Calculated properties

Formula; System; Functional; Remark; Initial-state chemical shift of the Ga 1s binding energy from its mean in the defect-free film [eV]; Initial-state Ga 1s core-level shift (CLS) from the same atom's binding energy in the pristine structure [eV]
a-InGaZnO₄ at a low density of 4.75 g/cm³; "Ga atom (bonded to 4 O; 3.79 Å from the defect) at interstitial H (charge +1; as a hydroxyl; nearest metals Ga at 2.4 Å, Ga at 2.6 Å, Zn at 2.7 Å, Zn at 2.9 Å and In at 3.2 Å)"; r²SCAN; "not checked against measurements; a learned potential made the glass; without the cell's charged background, about 0.2 eV higher per unit of positive charge; with the core hole its sign may differ"; -0.16; 0.05